Simulation summary

- RuNbO₄ (ruthenium niobium oxide) (space group Cmmm): AM05 D(E) averaged from about 0.2 eV below to about 0.2 eV above E_F 0.633 states/eV per atom, spin polarization P close to the Fermi level -39.60 %, highest spin magnetic moment among all atomic sites 0.504 μB
- Co₃V₂Si₄ (cobalt vanadium silicide) (space group P3̄m1): GGA-PBEsol D(E) averaged from about 0.2 eV below to about 0.2 eV above E_F 0.368 states/eV per atom